compound; space group; functional; Sr RMS displacement per axis at 0 K [Å]; Ca RMS displacement per axis at 0 K [Å]; Au RMS displacement per axis at 0 K [Å]; Bi RMS displacement per axis at 0 K [Å]
Au1 Bi1 Ca1 Sr1; #216; r2SCAN+rVV10; 0.046; 0.058; 0.053; 0.037